Relaxed structures from a DFT study of N on O's site at the threading mixed (a+c) dislocation in ZnO (P63mc)

They can include metastable forms and reference structures, such as a clean host or a free molecule. Learned potentials proposed many of the starting structures, and made any amorphous part.

The defect in the dipole's cell (NO335Zn336, charge +1, net moment 1.5 μB), relaxed in r2SCAN:
672
Lattice="19.4025 -19.5811 2.2742 19.1206 19.5811 -3.3933 0 0 10.4225" pbc="T T T"
O 21.894 9.299 -1.961
O 17.093 12.113 -2.008
O 23.552 12.127 -1.986
O 20.342 12.108 -1.926
O 15.601 15.011 -1.942
Zn 28.362 7.481 -1.763
O 18.89 14.921 -1.818
O 22.131 14.929 -1.813
Zn 13.816 10.28 -1.661
Zn 26.73 10.246 -1.608
O 17.658 17.727 -1.6
O 20.871 17.715 -1.6
Zn 15.456 13.086 -1.461
Zn 26.886 4.74 -1.361
Zn 25.154 7.484 -1.423
Zn 17.017 10.215 -1.426
Zn 23.512 10.259 -1.386
Zn 25.18 13.056 -1.399
Zn 18.691 7.419 -1.312
Zn 21.949 7.455 -1.281
Zn 20.275 10.229 -1.329
Zn 18.708 13.02 -1.298
Zn 21.955 13.04 -1.28
Zn 17.248 15.828 -1.172
Zn 20.515 4.663 -1.107
Zn 23.737 4.679 -1.146
Zn 20.511 15.824 -1.122
Zn 35.74 0.893 -0.97
Zn 32.541 1.282 -0.954
Zn 28.883 2.095 -1.033
Zn 25.749 1.915 -0.912
Zn 19.273 18.62 -0.885
Zn 19.356 1.9 -0.825
Zn 22.555 1.898 -0.837
Zn 30.657 -0.529 -0.747
O 32.906 4.764 -0.663
Zn 24.522 -0.891 -0.526
Zn 27.682 -0.827 -0.54
O 8.453 1.935 -0.511
O 11.653 1.88 -0.529
Zn 34.595 3.75 -0.431
O 7.22 4.702 -0.286
Zn 26.581 -3.667 -0.183
Zn 13.012 0.555 -0.214
N 31.723 -4.37 -0.082
Zn 29.885 -3.513 -0.052
O 10.551 4.62 -0.125
O 9.029 7.474 -0.086
Zn 3.645 0.914 0.034
Zn 6.845 0.929 0.016
Zn 10.028 0.874 0.003
O 29.878 4.763 0.03
Zn 28.402 -6.425 0.136
O 10.695 10.313 0.053
Zn 17.032 -3.75 0.151
Zn 5.584 3.732 0.247
O 12.306 7.382 0.167
O 28.267 7.527 0.203
Zn 8.833 3.712 0.308
O 13.869 10.301 0.336
Zn 31.651 -6.3 0.442
Zn 31.58 3.976 0.435
O 13.956 4.401 0.354
Zn 7.364 6.54 0.433
O 26.662 10.293 0.36
Zn 12.126 3.572 0.517
O 15.472 7.359 0.484
O 25.118 7.485 0.545
O 15.504 13.116 0.532
O 12.343 -4.736 0.647
O 26.854 4.708 0.605
Zn 10.595 6.467 0.602
Zn 29.94 6.624 0.624
O 17.054 10.233 0.563
O 23.481 10.284 0.587
O 25.123 13.113 0.575
Zn 15.581 -6.586 0.69
O 33.851 -1.708 0.695
O 18.718 7.405 0.674
O 21.949 7.445 0.696
O 20.279 10.244 0.651
O 18.719 13.056 0.686
O 21.931 13.082 0.698
O 10.741 -7.497 0.809
O 17.249 4.546 0.775
O 23.745 4.643 0.829
Zn 12.232 9.277 0.793
Zn 28.332 9.378 0.82
O 17.27 15.886 0.819
Zn 33.316 -3.625 0.901
O 28.962 1.972 0.941
O 20.534 4.619 0.879
Zn 13.826 6.325 0.937
O 20.493 15.882 0.862
O 35.76 1.002 1.015
O 32.568 1.356 1.018
Zn 13.802 12.192 0.962
Zn 14.049 -3.938 1.05
O 22.587 1.842 1.147
O 25.793 1.85 1.072
Zn 26.773 6.598 1.088
Zn 15.4 9.262 1.072
Zn 25.12 9.352 1.132
O 19.237 18.686 1.095
O 7.59 -7.471 1.193
Zn 12.422 -6.602 1.229
O 9.297 -4.693 1.221
O 30.622 -0.562 1.203
O 16.166 1.713 1.183
O 19.377 1.826 1.161
Zn 28.494 3.846 1.166
Zn 17.065 12.104 1.21
Zn 17.076 6.469 1.253
Zn 23.578 6.537 1.323
Zn 18.654 9.297 1.25
Zn 21.905 9.324 1.274
Zn 20.331 12.102 1.304
Zn 23.56 12.13 1.252
Zn 15.57 14.95 1.261
Zn 10.817 -9.352 1.408
O 27.719 -0.925 1.431
Zn 35.505 -0.92 1.425
Zn 15.583 3.622 1.357
Zn 20.344 6.522 1.373
Zn 18.873 14.886 1.407
Zn 22.116 14.905 1.42
O 6.198 -4.638 1.478
O 11.328 -1.959 1.525
O 21.348 -0.965 1.491
O 24.555 -0.958 1.455
Zn 25.368 3.738 1.476
O 34.524 3.878 1.526
O 14.924 -1.38 1.558
O 18.125 -1.025 1.558
Zn 32.505 -0.633 1.584
Zn 18.901 3.723 1.552
Zn 22.161 3.733 1.577
Zn 17.64 17.663 1.628
Zn 20.846 17.676 1.63
Zn 9.249 -6.582 1.712
O 8.164 -1.829 1.665
O 12.966 0.579 1.742
Zn 10.947 -3.847 1.774
O 23.36 -3.752 1.775
O 26.63 -3.745 1.809
O 4.961 -1.837 1.757
Zn 27.456 1.005 1.779
Zn 30.695 1.503 1.787
Zn 34.228 1.961 1.818
O 20.138 -3.762 1.86
Zn 17.825 0.902 1.925
Zn 20.998 0.943 1.893
Zn 24.213 0.95 1.853
O 20.134 -14.894 2.043
O 23.355 -14.885 1.961
O 21.908 -6.548 2.031
O 25.153 -6.536 1.998
O 29.977 -3.656 1.97
O 10.046 0.946 1.977
O 3.672 0.957 2.016
O 6.877 0.978 1.996
O 21.9 -12.117 2.116
O 25.148 -12.097 2.082
O 23.572 -9.326 2.098
O 26.836 -9.299 2.136
O 28.428 -6.476 2.126
O 16.967 -3.885 2.112
Zn 7.819 -3.719 2.097
Zn 29.404 -1.727 2.146
Zn 14.852 0.63 2.108
O 20.342 -9.344 2.213
O 18.694 -6.595 2.229
Zn 4.622 -3.725 2.235
Zn 22.968 -1.853 2.202
Zn 26.169 -1.842 2.192
O 5.61 3.776 2.232
O 16.976 -14.835 2.255
O 18.69 -12.096 2.295
Zn 19.771 -1.861 2.27
Zn 13.052 -1.463 2.345
O 31.38 3.676 2.281
O 8.876 3.774 2.299
Zn 19.84 -18.697 2.351
Zn 16.589 -1.975 2.375
Zn 9.825 -0.978 2.352
Zn 6.581 -0.924 2.435
O 7.386 6.576 2.417
O 17.114 -9.334 2.491
O 31.683 -6.341 2.469
Zn 21.773 -4.647 2.522
Zn 24.995 -4.629 2.484
Zn 3.358 -0.939 2.483
O 12.207 3.667 2.521
Zn 21.764 -15.88 2.551
O 15.483 -12.082 2.635
Zn 28.297 -4.551 2.582
Zn 33.055 4.644 2.596
O 10.637 6.5 2.59
O 29.854 6.528 2.592
Zn 18.579 -15.906 2.675
Zn 23.536 -13.057 2.68
Zn 25.205 -10.233 2.73
Zn 23.544 -7.442 2.671
Zn 26.787 -7.403 2.704
O 15.488 -6.549 2.654
Zn 18.635 -4.696 2.708
Zn 11.731 1.738 2.69
Zn 2.072 1.853 2.74
Zn 5.278 1.882 2.709
Zn 8.489 1.872 2.72
Zn 20.323 -13.079 2.781
Zn 21.985 -10.267 2.774
Zn 28.44 -10.229 2.831
Zn 20.354 -7.473 2.795
O 12.273 9.28 2.789
O 28.259 9.317 2.788
O 13.917 -9.311 2.913
Zn 30.036 -7.36 2.901
O 13.845 -3.672 2.902
O 33.422 -3.562 2.91
Zn 7.237 4.676 2.938
O 13.879 6.32 2.94
Zn 17.152 -13.045 3.037
Zn 18.782 -10.258 2.969
Zn 31.62 -4.424 3.041
O 13.852 12.193 2.966
O 12.31 -12.055 3.116
Zn 17.167 -7.472 3.094
O 28.36 3.699 3.135
Zn 10.534 4.581 3.086
O 26.698 6.517 3.057
Zn 9.007 7.472 3.132
O 15.439 9.245 3.069
O 25.079 9.314 3.102
O 12.331 -6.511 3.196
Zn 15.507 -4.662 3.202
O 17.109 6.429 3.243
O 18.671 9.278 3.235
O 17.093 12.111 3.203
O 23.551 12.127 3.225
Zn 15.594 -10.25 3.321
Zn 30.049 4.699 3.277
O 23.538 6.479 3.298
O 21.895 9.299 3.251
Zn 10.653 10.326 3.265
O 20.341 12.107 3.285
O 15.585 14.999 3.269
O 10.731 -9.285 3.375
O 35.465 -0.856 3.403
O 15.646 3.541 3.364
O 20.34 6.476 3.354
Zn 12.242 7.375 3.375
Zn 28.361 7.481 3.448
O 18.885 14.919 3.395
O 22.129 14.929 3.399
Zn 13.991 -12.997 3.481
O 32.431 -0.596 3.548
O 25.292 3.649 3.45
O 18.907 3.653 3.543
Zn 13.845 4.403 3.534
Zn 13.814 10.286 3.549
Zn 14.006 -7.471 3.561
O 22.125 3.659 3.558
Zn 26.729 10.246 3.603
O 17.648 17.721 3.613
O 20.866 17.714 3.613
O 9.164 -6.504 3.68
O 10.808 -3.709 3.738
Zn 15.412 7.353 3.697
Zn 12.408 -10.219 3.776
O 24.145 0.862 3.835
O 27.364 0.901 3.767
O 30.609 1.338 3.755
O 34.222 2.087 3.793
Zn 26.886 4.738 3.85
Zn 25.154 7.483 3.788
Zn 17.018 10.213 3.786
Zn 23.512 10.259 3.825
Zn 15.455 13.075 3.754
Zn 25.18 13.056 3.813
Zn 12.515 -4.681 3.897
Zn 33.825 -1.856 3.903
O 17.781 0.828 3.902
O 20.951 0.863 3.873
Zn 18.692 7.418 3.899
Zn 21.95 7.454 3.93
Zn 20.275 10.228 3.883
Zn 18.708 13.017 3.915
Zn 21.955 13.04 3.932
Zn 17.212 4.602 3.984
Zn 17.241 15.821 4.037
Zn 10.839 -7.455 4.055
O 7.735 -3.638 4.07
O 29.319 -1.884 4.131
O 14.771 0.575 4.067
Zn 20.515 4.663 4.105
Zn 23.738 4.677 4.065
Zn 20.508 15.823 4.09
O 4.573 -3.66 4.213
O 19.718 -1.937 4.249
O 22.921 -1.924 4.181
O 26.128 -1.92 4.17
Zn 35.745 0.905 4.244
Zn 28.885 2.093 4.181
O 19.859 -18.639 4.334
O 12.963 -1.327 4.308
O 9.736 -0.887 4.339
Zn 32.54 1.283 4.261
Zn 25.752 1.91 4.298
Zn 19.265 18.617 4.326
Zn 7.63 -7.459 4.438
O 16.588 -2.104 4.351
O 6.514 -0.851 4.417
Zn 16.152 1.852 4.393
Zn 19.357 1.9 4.386
Zn 22.557 1.897 4.374
O 21.775 -15.834 4.531
Zn 9.328 -4.723 4.468
O 21.712 -4.692 4.497
O 24.962 -4.67 4.468
O 3.31 -0.875 4.463
Zn 30.662 -0.542 4.457
O 32.908 4.77 4.548
O 23.518 -7.451 4.649
O 28.293 -4.597 4.583
O 18.569 -15.835 4.651
O 23.539 -13.022 4.658
O 21.959 -10.249 4.748
O 25.208 -10.217 4.711
O 26.795 -7.411 4.692
O 18.536 -4.758 4.675
Zn 6.192 -4.659 4.718
Zn 21.328 -0.894 4.718
Zn 24.527 -0.893 4.685
Zn 27.702 -0.845 4.66
O 2.026 1.909 4.718
O 5.238 1.935 4.689
O 8.454 1.936 4.7
O 11.653 1.88 4.683
O 20.304 -13.039 4.756
O 28.469 -10.214 4.821
O 20.293 -7.486 4.765
Zn 11.251 -2.078 4.766
Zn 14.896 -1.301 4.791
Zn 18.11 -0.915 4.78
Zn 34.595 3.754 4.78
O 18.729 -10.249 4.938
O 30.083 -7.361 4.907
Zn 8.126 -1.879 4.896
O 7.221 4.703 4.925
O 17.1 -13.001 5.002
Zn 23.337 -3.689 5.001
Zn 26.583 -3.673 5.02
Zn 4.93 -1.873 4.988
Zn 13.012 0.555 4.998
Zn 18.282 -17.736 5.101
O 17.073 -7.509 5.061
O 31.687 -4.408 5.074
Zn 20.139 -3.683 5.092
O 10.551 4.621 5.086
O 9.03 7.476 5.125
Zn 23.394 -14.914 5.194
Zn 25.137 -6.486 5.228
O 15.347 -4.773 5.156
Zn 29.867 -3.553 5.215
Zn 3.647 0.914 5.246
Zn 6.846 0.929 5.228
Zn 10.028 0.874 5.215
O 29.873 4.769 5.24
Zn 20.199 -14.93 5.281
Zn 25.157 -12.096 5.312
O 15.509 -10.27 5.287
Zn 23.582 -9.298 5.332
Zn 21.916 -6.495 5.266
Zn 28.386 -6.431 5.348
O 10.694 10.32 5.262
O 13.89 -13.046 5.446
Zn 21.939 -12.119 5.354
Zn 26.819 -9.275 5.362
Zn 17.032 -3.749 5.362
O 12.306 7.385 5.378
O 28.265 7.53 5.414
Zn 17.075 -14.893 5.501
Zn 18.762 -12.112 5.539
Zn 20.382 -9.32 5.454
O 13.895 -7.519 5.526
Zn 18.735 -6.541 5.473
Zn 5.585 3.732 5.458
Zn 8.834 3.713 5.519
O 13.864 10.312 5.545
Zn 31.577 3.991 5.643
O 13.955 4.402 5.565
Zn 7.365 6.54 5.645
O 26.661 10.295 5.572
O 12.317 -10.269 5.741
Zn 17.184 -9.346 5.735
Zn 31.613 -6.333 5.672
Zn 12.127 3.573 5.728
O 15.47 7.363 5.696
O 15.496 13.121 5.744
O 26.852 4.71 5.816
Zn 10.596 6.468 5.813
Zn 29.939 6.629 5.837
O 25.117 7.487 5.756
O 17.051 10.236 5.774
O 23.48 10.285 5.799
O 25.121 13.114 5.786
Zn 15.576 -12.133 5.879
Zn 15.581 -6.586 5.901
O 12.343 -4.736 5.858
O 33.822 -1.746 5.908
O 18.717 7.407 5.886
O 21.947 7.446 5.907
O 20.277 10.246 5.863
O 18.714 13.058 5.898
O 21.929 13.083 5.909
O 10.741 -7.497 6.02
O 17.248 4.548 5.986
O 23.744 4.645 6.04
Zn 12.231 9.28 6.004
Zn 28.331 9.38 6.032
O 17.248 15.884 6.027
Zn 33.312 -3.659 6.097
O 20.532 4.621 6.09
Zn 13.826 6.327 6.148
O 20.485 15.881 6.074
Zn 14.005 -9.361 6.158
O 35.756 0.991 6.229
O 32.571 1.343 6.233
O 28.961 1.976 6.154
Zn 13.79 12.204 6.175
Zn 14.049 -3.937 6.262
O 25.789 1.854 6.281
Zn 26.771 6.599 6.299
Zn 15.395 9.268 6.283
Zn 25.118 9.353 6.344
O 19.229 18.683 6.305
Zn 12.417 -12.115 6.361
O 7.589 -7.471 6.404
Zn 12.422 -6.601 6.44
O 9.296 -4.693 6.432
O 30.612 -0.564 6.407
O 16.165 1.714 6.394
O 19.377 1.827 6.372
O 22.585 1.843 6.357
Zn 28.492 3.85 6.378
Zn 17.058 12.107 6.423
Zn 17.074 6.472 6.464
Zn 23.577 6.538 6.534
Zn 18.651 9.299 6.462
Zn 21.903 9.326 6.485
Zn 20.327 12.105 6.515
Zn 23.558 12.131 6.464
Zn 15.547 14.952 6.482
Zn 10.816 -9.352 6.619
O 27.709 -0.919 6.631
Zn 35.487 -0.933 6.63
Zn 15.582 3.623 6.568
Zn 20.343 6.523 6.584
Zn 18.86 14.889 6.617
Zn 22.11 14.907 6.63
O 6.197 -4.638 6.689
O 11.328 -1.959 6.736
O 21.346 -0.965 6.702
O 24.552 -0.956 6.666
Zn 25.367 3.74 6.686
O 34.524 3.875 6.736
O 14.924 -1.38 6.77
O 18.124 -1.025 6.769
Zn 32.494 -0.64 6.797
Zn 18.899 3.724 6.763
Zn 22.16 3.734 6.788
Zn 17.629 17.662 6.838
Zn 20.841 17.676 6.84
Zn 9.249 -6.582 6.923
O 8.163 -1.829 6.877
Zn 10.947 -3.847 6.985
O 23.355 -3.752 6.986
O 26.617 -3.744 7.013
O 4.959 -1.837 6.969
O 12.965 0.579 6.953
Zn 27.451 1.008 6.985
Zn 30.695 1.505 6.993
Zn 34.228 1.958 7.029
O 18.23 -17.669 7.077
O 20.136 -3.762 7.071
Zn 17.824 0.903 7.136
Zn 20.997 0.943 7.104
Zn 24.211 0.952 7.064
O 23.356 -14.884 7.173
O 21.907 -6.548 7.242
O 25.152 -6.535 7.21
O 29.93 -3.637 7.217
O 10.046 0.946 7.188
O 3.671 0.956 7.227
O 6.876 0.978 7.208
O 20.136 -14.891 7.254
O 21.901 -12.116 7.327
O 25.149 -12.097 7.294
O 23.572 -9.326 7.309
O 26.836 -9.299 7.348
O 28.424 -6.473 7.339
O 16.966 -3.885 7.323
Zn 7.819 -3.719 7.308
Zn 14.852 0.63 7.319
O 20.343 -9.344 7.424
O 18.694 -6.594 7.441
Zn 4.621 -3.725 7.447
Zn 22.966 -1.853 7.413
Zn 26.166 -1.84 7.402
Zn 29.386 -1.71 7.364
O 5.609 3.776 7.443
O 16.978 -14.833 7.467
O 18.692 -12.095 7.506
Zn 19.77 -1.861 7.482
O 31.381 3.676 7.486
O 8.876 3.774 7.511
Zn 19.843 -18.695 7.563
Zn 16.589 -1.974 7.586
Zn 13.052 -1.463 7.556
Zn 9.824 -0.978 7.563
Zn 6.58 -0.924 7.646
O 7.387 6.576 7.628
O 17.114 -9.333 7.703
O 31.667 -6.315 7.677
Zn 21.77 -4.647 7.733
Zn 24.988 -4.629 7.696
Zn 3.355 -0.94 7.694
O 12.207 3.667 7.733
Zn 21.765 -15.879 7.762
O 15.484 -12.079 7.846
Zn 28.265 -4.55 7.809
Zn 33.056 4.642 7.808
O 10.637 6.499 7.801
O 29.855 6.527 7.804
Zn 18.581 -15.902 7.888
Zn 23.537 -13.057 7.891
Zn 25.205 -10.233 7.942
Zn 23.543 -7.443 7.883
Zn 26.784 -7.404 7.918
O 15.488 -6.548 7.866
Zn 18.634 -4.696 7.92
Zn 11.731 1.737 7.901
Zn 5.277 1.881 7.92
Zn 8.488 1.871 7.931
Zn 20.324 -13.077 7.993
Zn 21.985 -10.266 7.986
Zn 28.441 -10.227 8.043
Zn 20.354 -7.473 8.007
Zn 2.07 1.852 7.951
O 12.276 9.275 7.999
O 28.26 9.317 7.999
O 13.917 -9.31 8.124
Zn 30.028 -7.358 8.127
O 13.844 -3.672 8.113
O 33.349 -3.596 8.125
Zn 7.236 4.676 8.149
Zn 17.152 -13.042 8.248
Zn 18.783 -10.258 8.181
O 13.88 6.318 8.151
O 13.865 12.178 8.176
O 12.31 -12.053 8.327
Zn 17.167 -7.472 8.305
Zn 31.517 -4.396 8.261
O 28.361 3.704 8.347
Zn 10.534 4.58 8.297
O 26.698 6.519 8.268
Zn 9.007 7.473 8.343
O 15.442 9.241 8.279
O 25.079 9.315 8.314
O 12.331 -6.51 8.408
Zn 15.507 -4.661 8.414
O 18.671 9.279 8.446
Zn 15.594 -10.248 8.533
Zn 30.053 4.699 8.489
O 17.11 6.427 8.454
O 23.537 6.48 8.509
Zn 10.658 10.326 8.478
O 10.73 -9.284 8.586
O 35.448 -0.869 8.606
O 15.646 3.541 8.575
O 20.339 6.477 8.565
Zn 12.243 7.372 8.587
Zn 13.992 -12.992 8.694
O 25.291 3.652 8.661
Zn 13.845 4.401 8.746
Zn 14.006 -7.471 8.773
O 32.42 -0.601 8.758
O 18.907 3.653 8.754
O 22.125 3.66 8.77
O 9.163 -6.504 8.891
O 10.807 -3.709 8.949
Zn 15.413 7.351 8.907
Zn 12.408 -10.217 8.987
O 24.143 0.865 9.046
O 27.358 0.91 8.974
O 30.61 1.346 8.963
O 34.223 2.083 9.003
Zn 12.514 -4.68 9.108
Zn 33.804 -1.865 9.124
O 17.781 0.828 9.114
O 20.95 0.863 9.084
Zn 17.212 4.601 9.195
Zn 10.839 -7.454 9.267
O 7.733 -3.638 9.281
O 29.295 -1.845 9.348
O 14.771 0.575 9.279
O 4.569 -3.66 9.425
O 22.918 -1.924 9.393
O 26.122 -1.917 9.381
O 19.857 -18.642 9.546
O 19.717 -1.937 9.46
O 12.962 -1.327 9.52
Zn 7.629 -7.458 9.65
O 16.588 -2.104 9.563
O 6.512 -0.851 9.628
O 9.735 -0.887 9.55
Zn 16.152 1.851 9.604
O 21.774 -15.835 9.742
Zn 9.327 -4.722 9.679
O 21.712 -4.692 9.709
O 24.963 -4.668 9.681
O 3.306 -0.876 9.675
O 28.291 -4.585 9.808
O 18.568 -15.839 9.864
O 23.539 -13.022 9.87
O 25.21 -10.215 9.923
O 23.521 -7.45 9.861
O 26.804 -7.407 9.906
O 18.537 -4.758 9.887
Zn 6.189 -4.659 9.929
Zn 21.326 -0.894 9.93
O 2.023 1.907 9.929
O 5.236 1.935 9.9
O 20.304 -13.04 9.967
O 21.96 -10.249 9.96
O 28.472 -10.214 10.032
O 20.294 -7.486 9.976
Zn 11.25 -2.078 9.977
Zn 14.896 -1.301 10.002
Zn 18.11 -0.915 9.992
O 18.729 -10.249 10.15
O 30.097 -7.366 10.126
Zn 8.125 -1.879 10.107
O 17.1 -13.003 10.213
Zn 23.337 -3.688 10.213
Zn 4.928 -1.872 10.199
Zn 18.278 -17.741 10.312
O 17.073 -7.51 10.272
Zn 20.14 -3.683 10.304
Zn 23.393 -14.914 10.405
Zn 25.142 -6.485 10.439
O 15.347 -4.773 10.367
Zn 20.198 -14.932 10.493
Zn 25.158 -12.095 10.523
O 15.509 -10.271 10.499
Zn 23.584 -9.298 10.544
Zn 21.918 -6.495 10.477
Zn 21.939 -12.119 10.565
Zn 26.823 -9.272 10.573
Zn 17.074 -14.895 10.713
O 13.891 -13.048 10.657
Zn 18.761 -12.113 10.75
Zn 20.382 -9.321 10.665
O 13.896 -7.519 10.737
Zn 18.736 -6.541 10.685
Zn 17.185 -9.347 10.947
O 12.317 -10.269 10.952
Zn 15.577 -12.133 11.091
Zn 14.006 -9.361 11.37
Zn 12.418 -12.115 11.573
O 18.224 -17.675 12.288
